Simulation summary

Compound, Space group, Theory, Remark, Result
rhombohedral AsCuGeTe, "R3m, no. 160", HSE06 hybrid DFT, "without scattering by electrons; metallic, and in good metals electrons carry most of the heat; the lattice part leaves out scattering by electrons, so may be too high", electronic thermal conductivity by Wiedemann Franz at 300 K (r2SCAN) 15.00 W/(m K); lattice thermal conductivity along a at 300 K by the Boltzmann equation in HSE06 12.80 W/(m K); lattice thermal conductivity along b at 300 K by the Boltzmann equation in HSE06 12.80 W/(m K); lattice thermal conductivity along c at 300 K by the Boltzmann equation in HSE06 10.53 W/(m K); mean lattice thermal conductivity with one isotope of each element at 300 K by the Boltzmann equation in HSE06 12.38 W/(m K); lattice thermal conductivity in its best direction at 300 K by the Boltzmann equation in HSE06 12.80 W/(m K)
HfTe4, P4/mcc, Boltzmann equation in the hybrid HSE06, "without scattering by electrons; metallic, and in good metals electrons carry most of the heat; the lattice part leaves out scattering by electrons, so may be too high", electronic thermal conductivity by Wiedemann Franz at 300 K (r2SCAN) 9.30 W/(m K); ratio of the best direction's lattice thermal conductivity to the worst's at 300 K by the Boltzmann equation in HSE06 1.71; lattice thermal conductivity in its worst direction at 300 K by the Boltzmann equation in HSE06 2.83 W/(m K); mean lattice thermal conductivity at 300 K by the Boltzmann equation in HSE06 3.50 W/(m K)